Calculated properties

PBEsol run on layered Sr-doped Pca2₁ ZrO2, Sr on 6.25% of cation sites filling adjacent cation planes ⊥ b in turn, with compensating vacancies on 3.12% of O sites, no applied stress or strain, modeled with a Zr30Sr2O62 cell (remark: not checked against measurements) finished: one third of the trace of the optical dielectric tensor = 5.36
r2SCAN run on polar o-HfO2 co-doped with cation-site Sc (6.25%) and anion-site F (3.12%), zero stress, one Hf30Sc2O62F2 special quasirandom structure (SQS) (remark: not checked against measurements) finished: one third of the trace of the optical dielectric tensor = 4.64
r2SCAN run on tetragonal (P42/nmc) HfO2 with Gd on 6.25% of the cation sites and compensating vacancies on 1.56% of the O sites, clamped to the polar phase's (111) plane at -1% biaxial strain, in its own lowest orientation, one quasi-random Hf30Gd2O63 cell (remark: not checked against measurements; the tetragonal cell is distorted, and is tetragonal only on average) finished: one third of the trace of the optical dielectric tensor = 4.67
PBEsol run on tetragonal Hf0.5Zr0.5O2:Ga,V (P42/nmc, 9.38% Ga and 9.38% V relative to all cations), zero stress, one Hf13Zr13Ga3V3O64 special quasirandom structure (SQS) (remark: not checked against measurements; the tetragonal cell is distorted, and is tetragonal only on average) finished: one third of the trace of the optical dielectric tensor = 5.48
r2SCAN run on Gd-substituted polar orthorhombic Hf0.5Zr0.5O2 with Gd on 18.8% of cation sites and 4.69% of the O sites vacant to compensate it, zero stress, one Hf13Zr13Gd6O61 special quasirandom structure (SQS) (remark: not checked against measurements; the polar phase is strongly distorted; a more distorted form of the stress-free polar phase is lower) finished: one third of the trace of the optical dielectric tensor = 4.67
r2SCAN run on Ge-substituted Hf0.5Zr0.5O2 with the tetragonal P42/nmc structure and an Ge cation fraction of 6.25%, 0% biaxial strain relative to the polar phase's (001) plane, lowest-energy orientation for this phase, one Hf15Zr15Ge2O64 SQS cell (remark: not checked against measurements; the tetragonal cell is distorted, and is tetragonal only on average) finished: one third of the trace of the optical dielectric tensor = 4.78
r2SCAN run on tetragonal ZrO2:Al,Ta (P42/nmc, 6.25% Al and 6.25% Ta relative to all cations), +2% biaxial strain relative to the polar phase's (001) plane, lowest-energy orientation for this phase, one Zr28Al2Ta2O64 SQS cell (remark: not checked against measurements; the tetragonal cell is distorted, and is tetragonal only on average) finished: one third of the trace of the optical dielectric tensor = 4.84
r2SCAN+rVV10 run on HfO2, tetragonal, S.G. P42/nmc, N on 3.12% of anion sites, compensating O vacancies on 1.56% of O sites, coherent with the polar phase's (111) plane at +2% biaxial strain, in its own energetically preferred orientation, Hf32O61N2 simulation cell (remark: not checked against measurements; the tetragonal cell is distorted, and is tetragonal only on average) finished: one third of the trace of the optical dielectric tensor = 4.80
HSE06 run on tetragonal HfO2:Ga,Ta (P42/nmc, 12.5% Ga and 12.5% Ta relative to all cations), zero stress, one Hf24Ga4Ta4O64 special quasirandom structure (SQS) (remark: not checked against measurements; the tetragonal cell is distorted, and is tetragonal only on average; the cell is held, and may deform if free) finished: one third of the trace of the optical dielectric tensor = 4.39
r2SCAN+rVV10 run on t-Hf0.5Zr0.5O2:Sr (P42/nmc) with 6.25% Sr on the cation sublattice and 3.12% charge-compensating V_O on the O sublattice, +2% biaxial strain relative to the polar phase's (111) plane, lowest-energy orientation for this phase, one Hf15Zr15Sr2O62 SQS cell (remark: not checked against measurements; the tetragonal cell is distorted, and is tetragonal only on average) finished: one third of the trace of the optical dielectric tensor = 4.79
PBEsol run on monoclinic P21/c ZrO2 with Ge replacing 6.25% of the cations, the Ge filling neighbouring cation planes one after another, normal to the polar phase's c axis, no applied stress or strain, modeled with a Zr30Ge2O64 cell (remark: not checked against measurements) finished: one third of the trace of the optical dielectric tensor = 5.27
PBEsol run on yttrium and niobium co-doped HfO2, monoclinic P21/c polymorph, 12.5% and 12.5% of cation sites respectively, zero stress, one Hf24Y4Nb4O64 special quasirandom structure (SQS) (remark: not checked against measurements) finished: one third of the trace of the optical dielectric tensor = 5.14
PBEsol run on indium and niobium co-doped ZrO2, monoclinic P21/c polymorph, 3.12% and 3.12% of cation sites respectively, zero stress, one Zr30InNbO64 special quasirandom structure (SQS) (remark: not checked against measurements) finished: one third of the trace of the optical dielectric tensor = 5.35
r2SCAN+rVV10 run on P21/c monoclinic phase of HfO2 with Gd dopants at 6.25% of cation sites and charge-neutralizing O vacancies at 1.56% of sites, zero stress, one Hf30Gd2O63 special quasirandom structure (SQS) (remark: not checked against measurements) finished: one third of the trace of the optical dielectric tensor = 4.51
HSE06 run on monoclinic P21/c ZrO2 with Ce replacing 6.25% of the cations, the Ce filling neighbouring cation planes one after another, normal to the polar phase's c axis, no applied stress or strain, modeled with a Zr30Ce2O64 cell (remark: not checked against measurements) finished: one third of the trace of the optical dielectric tensor = 4.57
r2SCAN run on ZrO2:(Gd,Ta) in the polar Pca2₁ phase, on 12.5% and 12.5% of cation sites respectively, zero stress, one Zr24Gd4Ta4O64 special quasirandom structure (SQS) (remark: not checked against measurements) finished: one third of the trace of the optical dielectric tensor = 5.02
PBEsol run on monoclinic (P21/c) HfO2 with C on 6.25% of the cation sites, stress-free, one quasi-random Hf30C2O64 cell (remark: not checked against measurements) finished: one third of the trace of the optical dielectric tensor = 4.78
r2SCAN run on tetragonal (P42/nmc) Hf0.5Zr0.5O2 with uncompensated vacancies on 3.12% of the O sites, clamped to the polar phase's (001) plane at 0% biaxial strain, in its own lowest orientation, one quasi-random Hf16Zr16O62 cell (remark: not checked against measurements) finished: one third of the trace of the optical dielectric tensor = 5.29
LDA run on Si-substituted HfO2 with the tetragonal P42/nmc structure and an Si cation fraction of 6.25%, +3% biaxial strain relative to the polar phase's (001) plane, lowest-energy orientation for this phase, one Hf30Si2O64 SQS cell (remark: not checked against measurements; the tetragonal cell is distorted, and is tetragonal only on average) finished: one third of the trace of the optical dielectric tensor = 4.91
HSE06 run on P21/c monoclinic phase of Hf0.5Zr0.5O2 with B dopants at 6.25% of cation sites and charge-neutralizing O vacancies at 1.56% of sites, zero stress, one Hf15Zr15B2O63 special quasirandom structure (SQS) (remark: not checked against measurements) finished: one third of the trace of the optical dielectric tensor = 4.25
r2SCAN+rVV10 run on t-Hf0.5Zr0.5O2:Fe (P42/nmc) with 12.5% Fe on the cation sublattice and 3.12% charge-compensating V_O on the O sublattice, zero stress, one Hf14Zr14Fe4O62 special quasirandom structure (SQS) (remark: not checked against measurements; the tetragonal cell is distorted, and is tetragonal only on average) finished: one third of the trace of the optical dielectric tensor = 5.06
PBEsol run on HfO2, tetragonal, S.G. P42/nmc, N on 3.12% of anion sites, compensating O vacancies on 1.56% of O sites, no applied stress or strain, modeled with a Hf32O61N2 cell (remark: not checked against measurements; the tetragonal cell is distorted, and is tetragonal only on average; the atoms moved further after the cell was relaxed, which leaves some stress) finished: one third of the trace of the optical dielectric tensor = 5.26
PBEsol run on tetragonal HfO2:Gd,Nb (P42/nmc, 3.12% Gd and 3.12% Nb relative to all cations), zero stress, one Hf30GdNbO64 special quasirandom structure (SQS) (remark: not checked against measurements) finished: one third of the trace of the optical dielectric tensor = 5.21
r2SCAN+rVV10 run on tin-doped HfO2, monoclinic P21/c polymorph, 3.12% cation-site doping, zero stress, one Hf31SnO64 special quasirandom structure (SQS) (remark: not checked against measurements) finished: one third of the trace of the optical dielectric tensor = 4.58